DFT results

Compound & Case & Functional & Remark & Electronic energy of the octet relative to the sextet [eV] \\
\hline
gaseous Mo(NH3)⁻ & sextet, anion of: amminemolybdenum & ωB97M-V//ωB97X-D3(BJ) & the ion is at best metastable & 0.41 \\